## InGaZnO4 (amorphous, low density, 5.53 g/cm³), O atom (bonded to 1 Ga and 2 Zn; 3.73 Å from the defect) at an O vacancy (charge +2; the missing O was bonded to 2 In and 1 Zn; nearest metals In at 2.2 Å, In at 2.4 Å, Zn at 2.6 Å, Zn at 3.7 Å and Zn at 3.7 Å)
LAK on r2SCAN geometries results
remark: such values missed their lab check; a learned potential made the glass
¹⁷O quadrupole coupling C_Q (eQV_zz/h): 4.76 MHz

## reaction RhH(CO)4(g) + 9/4 O2(g) → Rh(s) + 4 CO2(g) + 1/2 H2O(g)
optB88-vdW//rev-vdW-DF2 results
remark: this method missed its lab check, putting depositions too far uphill
ΔE_elec of reaction: -11.61 eV
ΔG at 200 °C with each gas at 1 bar: -11.73 eV
ΔG at 300 °C with each gas at 1 bar: -11.80 eV
ΔG at 400 °C with each gas at 1 bar: -11.86 eV

## dissociation of adsorbed NH3 into adsorbed NH2 and adsorbed H on the Si-terminated (021) surface of C49-TiSi2 (indexed with a < c < b)
RPBE//rev-vdW-DF2 results
remark: not checked against measurements
ΔE of reaction with adsorbates at infinite separation: -0.88 eV

## InP (F-43m), periodically ordered alloy containing 1 Ga_In per 4 In lattice sites, neutral In3GaP4 cell of symmetry P-43m, in shear on (111) along [11-2], other stresses relaxed
r²SCAN results
deformation energy (1.4% strain in shear): 0.5 meV/atom
deformation energy (3.5% strain in shear): 2.8 meV/atom
deformation energy (7% strain in shear): 10.6 meV/atom
deformation energy (10.5% strain in shear): 23.0 meV/atom
deformation energy (14% strain in shear): 39.3 meV/atom
deformation energy (17.5% strain in shear): 58.9 meV/atom

## gaseous PMe2⁻, singlet, anion of: dimethylphosphorus
ωB97X-D3(BJ) results
net atomic charge of phosphorus in the Hirshfeld scheme: -0.51 e
stockholder (Hirshfeld) charge on each methyl ligand: -0.24 e

## zinc-blende InAs, substitutional Y impurity at the In site, neutral, 1e20 defects/cm³
r2SCAN + T-matrix and Boltzmann transport results
remark: this method missed its lab check; the host's gap nearly or wholly closes in this functional
k_L (T = 300 K, boundary scattering length 20 nm): 2.83 W m-1 K-1
k_L (T = 300 K, boundary scattering length 100 nm): 5.40 W m-1 K-1
k_L (T = 300 K, boundary scattering length 1000 nm): 9.25 W m-1 K-1

## the gas-phase reaction GeF3(OH) → GeF2(OH) + F
PBE0-D3(BJ) results
BDE at 298 K: 504.1 kJ mol⁻¹
reaction entropy at 298 K and 1 bar: 146 J/(mol K)

## amorphous oxide of In and Zn in the atomic ratio 1:3, O atom (bonded to 4 Zn; 3.37 Å from the defect) at an O vacancy (charge +2; the missing O was bonded to 1 In and 3 Zn; nearest metals In at 2.1 Å, Zn at 2.3 Å, Zn at 2.7 Å, Zn at 3.1 Å and Zn at 3.2 Å)
r²SCAN results
remark: such values missed their lab check; a learned potential made the glass
¹⁷O quadrupole coupling C_Q (eQV_zz/h): 1.96 MHz
EFG asymmetry parameter η: 0.27

## hydroxylated α-Al2O3(0001), with 15.3 bridging OH per nm², band of the skeletal bend at CH bonded to two C (mixed with the skeletal bend at C bonded to three C; one mode per cell) at the reacting site after the step O-H* + Hf(MeCp)2Me(OMe) → O-Hf(MeCp)2(OMe)* + CH4, 1.4 nm² cell
r2SCAN+rVV10 results
remark: the product may have lower forms
contribution of the assigned motion to the band: 50 %

## Co(0001) (clean surface), MoO2Cl2 adsorbed on a full inhibitor layer of acetylacetone (enol) (bound by Hacac → C5H7O2* + ½ H2; 2.7 per nm²), 1.47 nm² cell, gas at 10 Pa
transition-state theory on rev-vdW-DF2//r2SCAN+rVV10 results
remark: not checked against measurements; the adsorbed precursor is ionized, so this holds only at about one per cell; with estimated vibrations
log10 θ_eq of the intact molecule at 400 °C, neglecting reactions: -10.1

## hydrogenated amorphous silicon carbonitride (SiCN:H) with 39% H (modelled as Si36N22C28H54), reaction Si-CH3 + HBr → Si-Br + CH4 of one molecule with one Si-CH3 bond, at one 1.86 Å bond picked as typical, with the attacked Si bonded to 2 N and 2 C, and the leaving C to 3 H and 1 Si at angles of 110°, 110° and 113° to the bond
r2SCAN on r2SCAN+rVV10 geometries results
remark: barely checked against measurements; the glass is a bond-switching model; probably about 0.2 eV too low, to judge by coupled cluster on molecules; the highest of 2 saddles
transition-state energy relative to the gas-phase molecule and pristine glass: 1.31 eV
activation energy relative to the molecule's lowest-energy state next to the bond: 1.13 eV

## B20 CoSi (P213), Ti on Co's site
PBEsol results
remark: not checked against measurements
formation energy relative to the unstrained crystal at -1.5% hydrostatic volume strain: 215 meV
formation energy relative to the unstrained crystal at +1.5% hydrostatic volume strain: -209 meV
formation energy relative to the unstrained crystal at -2% biaxial strain in the (001) plane: 356 meV
formation energy relative to the unstrained crystal at +2% biaxial strain in the (001) plane: -328 meV
change in defect formation energy at -1% strain under uniaxial stress along [100]: 63 meV
change in defect formation energy at +1% strain under uniaxial stress along [100]: -60 meV

## dipolar dissociation (DD) channel e⁻ + MoOCl3 → O⁻ + [MoCl3]⁺ + e⁻ (gas phase)
r2SCAN-D4//ωB97X-D3(BJ) results
remark: not checked against measurements
thermochemical threshold at 0 K: 13.58 eV

## reaction WCl6* + Zn* → WCl5* + ZnCl* on the W(110) surface
RPBE//rev-vdW-DF2 results
remark: this method puts whole depositions too far uphill
ΔE of reaction with adsorbates at infinite separation: -2.79 eV

## amorphous Si3N4 with 4.3 NH2 and 4.3 NH per nm², N atom (bonded to 2 C and Zr, and to Si of the surface) of intact adsorbed Zr(NMe2)4, coverage 0.86 per nm²
r2SCAN on r2SCAN+rVV10 geometries results
remark: one small patch, and a learned potential made the glass; the surface is metastable, as it has a lower form; partly dissociated, with a bond stretched by over 18%; a bond of the surface opens
Bader charge on N in the ground state: -1.50 e
Bader charge of N with the core hole (hole charge included): -1.33 e
Bader electrons gained by the adsorbate upon core-hole creation (overestimates the charge transfer): 0.17

## gas-phase protolysis Ni(CH2CHCH2)Cp + HCl → Ni(CH2CHCH2)Cl + CpH
CCSD(T)//ωB97X-D3(BJ) results
remark: the same calculation in ωB97M-V missed its lab check on transition metals' reaction enthalpies; a large T1 diagnostic
Δ_rH(298 K): 66.7 kJ mol⁻¹